Computed values

ScTl2InBr6 (R3, #146), neutral Sc-on-Tl antisite (Sc_Tl) (site 2 of 2), 30-atom cell, chemical potentials of the pure elements by HSE06 (remark: doubtful: it includes the strain energy of another functional's geometry) => formation energy E_f 0.01 eV
LaCu6Si2 (P4/mmm, #123), neutral Cu vacancy (V_Cu) (8-fold site), 36-atom cell, chemical potentials of the pure elements by PET-OMat-S (machine-learned potential) => formation energy E_f 0.83 eV
MgCdZnSe3 (P63mc), neutral Zn-on-Cd antisite, 36-atom cell, from the pure elements by PBEsol => formation energy E_f -0.25 eV
La3GaO (C2/m, #12), neutral O vacancy (V_O), 30-atom cell, chemical potentials of the pure elements by HSE06 (remark: doubtful: it includes the strain energy of another functional's geometry) => formation energy E_f 6.04 eV
Mo2SSe2Te, neutral Mo vacancy (V_Mo) (next to 2 S, 2 Se and 2 Te) in a sheet, 36-atom cell, chemical potentials of the pure elements by PET-MAD-S 1.6 (machine-learned potential) => formation energy E_f 4.17 eV
Ti2Si3C5 (Imm2, #44), neutral C vacancy (V_C) (next to 4 Si), 50-atom cell, chemical potentials of the pure elements by PBEsol => formation energy E_f 2.20 eV
TiMo3Te8 (P-6m2, #187), neutral Mo vacancy (V_Mo) (site 2 of 2), 36-atom cell, chemical potentials of the pure elements by r2SCAN+SOC (remark: doubtful: it includes the strain energy of another functional's geometry) => formation energy E_f 3.66 eV
AuBiO2 (C2/m, #12), neutral Bi-on-Au antisite (Bi_Au) (site 2 of 2), 32-atom cell, chemical potentials of the pure elements by HSE06 (remark: doubtful: it includes the strain energy of another functional's geometry) => formation energy E_f 0.69 eV
TaCo2B4 (Immm), neutral O interstitial, 35-atom cell, from the pure elements by PBEsol => formation energy E_f 3.17 eV
Hf4SiN2 (Cmcm, #63), neutral Hf self-interstitial (Hf_i), 42-atom cell, chemical potentials of the pure elements by r2SCAN+SOC (remark: doubtful: it includes the strain energy of another functional's geometry) => formation energy E_f 7.77 eV
Ti5Ge3 (Fmmm, #69), neutral Ge-on-Ti antisite (Ge_Ti) (14-fold site), in the titanium-rich limit, using a cell of 32 atoms by HSE06 (remark: doubtful: it includes the strain energy of another functional's geometry) => formation energy E_f 3.87 eV
ferroelectric LiNbO3, neutral Nb vacancy (V_Nb), 40-atom cell, chemical potentials of the pure elements by HSE06 (remark: doubtful: it includes the strain energy of another functional's geometry) => formation energy E_f 18.68 eV
Pd6Ga8Al (R-3, #148), neutral Ga self-interstitial (Ga_i), 30-atom cell, chemical potentials of the pure elements by HSE06 (remark: doubtful: it includes the strain energy of another functional's geometry) => formation energy E_f 1.16 eV
Ag3GaBi3S8 (R-3m, #166), neutral Bi vacancy (V_Bi), 30-atom cell, chemical potentials of the pure elements by LDA (remark: doubtful: it includes the strain energy of another functional's geometry) => formation energy E_f 2.93 eV
PdAl6Ge2 (P31m, #157), neutral Al vacancy (V_Al) (12-fold site), 27-atom cell, chemical potentials of the pure elements by MACE-MPA-0 (machine-learned potential) => formation energy E_f 0.24 eV
GeSiN2O (Pmm2, #25), neutral Ge vacancy (V_Ge), 40-atom cell, chemical potentials of the pure elements by HSE06 => formation energy E_f 10.10 eV